Computed values

gas-phase reaction AsBr3 → AsBr2 + Br by a collision-limit estimate on PBE0-D3(BJ) (remark: not checked against measurements) => upper bound on log10(k∞/s⁻¹) at 200 °C -10.4, upper bound on log10(k∞/s⁻¹) at 300 °C -5.6, upper bound on log10(k∞/s⁻¹) at 400 °C -2.3
the gas-phase reaction GeCl3(dmp) → GeCl3 + dmp, dmp: 3-dimethylaminopropyl by a collision-limit estimate on ωB97M-V//PBE0-D3(BJ) (remark: not checked against measurements) => upper bound on log10(k∞/s⁻¹) at 200 °C -15.6, upper bound on log10(k∞/s⁻¹) at 300 °C -9.2, upper bound on log10(k∞/s⁻¹) at 400 °C -4.6
gas-phase reaction [LiH]2 → 2 LiH by a collision-limit estimate on CCSD(T)//PBE0-D3(BJ) (remark: not checked against measurements) => upper bound on log10(k∞/s⁻¹) at 200 °C -5.4, upper bound on log10(k∞/s⁻¹) at 300 °C -1.6, upper bound on log10(k∞/s⁻¹) at 400 °C 1.1
the gas-phase reaction MnEt(CO)5 → MnEt(CO)4 + CO by a collision-limit estimate on ωB97M(2)//PBE0-D3(BJ) (remark: not checked against measurements) => upper bound on log10(k∞/s⁻¹) at 200 °C 7.1, upper bound on log10(k∞/s⁻¹) at 300 °C 8.9, upper bound on log10(k∞/s⁻¹) at 400 °C 10.2
gas-phase reaction TaCl4 → TaCl3 + Cl by a collision-limit estimate on ωB97M-V//PBE0-D3(BJ) (remark: not checked against measurements; spin-contaminated; a ground state's spin is unsure) => upper bound on log10(k∞/s⁻¹) at 200 °C -29.7, upper bound on log10(k∞/s⁻¹) at 300 °C -21.7, upper bound on log10(k∞/s⁻¹) at 400 °C -16.1
gas-phase reaction InH2I → InHI + H by a collision-limit estimate on r2SCAN-D4//PBE0-D3(BJ) (remark: not checked against measurements) => upper bound on log10(k∞/s⁻¹) at 200 °C -13.2, upper bound on log10(k∞/s⁻¹) at 300 °C -8.0, upper bound on log10(k∞/s⁻¹) at 400 °C -4.3
the gas-phase reaction SnH2(NCMe) → SnH2 + MeCN, NCMe: acetonitrile by a collision-limit estimate on PBE0-D3(BJ) (remark: not checked against measurements) => upper bound on log10(k∞/s⁻¹) at 200 °C 9.4, upper bound on log10(k∞/s⁻¹) at 300 °C 10.7, upper bound on log10(k∞/s⁻¹) at 400 °C 11.5
gas-phase reaction MnI(CO)5 → Mn(CO)5 + I by a collision-limit estimate on r2SCAN-D4//PBE0-D3(BJ) (remark: not checked against measurements) => upper bound on log10(k∞/s⁻¹) at 200 °C -5.5, upper bound on log10(k∞/s⁻¹) at 300 °C -1.6, upper bound on log10(k∞/s⁻¹) at 400 °C 1.2
gas-phase reaction BH2(OtBu) → BH(OtBu) + H by a collision-limit estimate on r2SCAN-D4//PBE0-D3(BJ) (remark: not checked against measurements) => upper bound on log10(k∞/s⁻¹) at 200 °C -28.3, upper bound on log10(k∞/s⁻¹) at 300 °C -20.4, upper bound on log10(k∞/s⁻¹) at 400 °C -14.8
gas-phase reaction SnH3 → SnH2 + H by a collision-limit estimate on PBE0-D3(BJ) (remark: not checked against measurements) => upper bound on log10(k∞/s⁻¹) at 200 °C -6.5, upper bound on log10(k∞/s⁻¹) at 300 °C -2.6, upper bound on log10(k∞/s⁻¹) at 400 °C 0.2
gas-phase reaction GeCl2(OH)2 → GeCl2(OH) + OH by a collision-limit estimate on r2SCAN-D4//PBE0-D3(BJ) (remark: not checked against measurements) => upper bound on log10(k∞/s⁻¹) at 200 °C -25.4, upper bound on log10(k∞/s⁻¹) at 300 °C -17.8, upper bound on log10(k∞/s⁻¹) at 400 °C -12.4
gas-phase reaction B(iPr)3 → B(iPr)2 + iPr by a collision-limit estimate on ωB97M-V//PBE0-D3(BJ) (remark: not checked against measurements) => upper bound on log10(k∞/s⁻¹) at 200 °C -23.7, upper bound on log10(k∞/s⁻¹) at 300 °C -15.8, upper bound on log10(k∞/s⁻¹) at 400 °C -10.3